Calculated properties

Crystal  Space group  System  Theory  Energy relative to the unstrained structure [meV atom⁻¹]  Average in-plane normal stress (+ tensile, − compressive) [GPa]
ordered Cd$_{0.2}$Hg$_{0.8}$Se$_{0.6}$S$_{0.2}$Te$_{0.2}$  C222$_1$  biaxially strained by +2% in the (010) plane  r2SCAN  2.688  0.685